Computed values

Within r²SCAN, Ca4MgTe5 (R-3m) is found to have an atomic volume of 31 A^3/atom.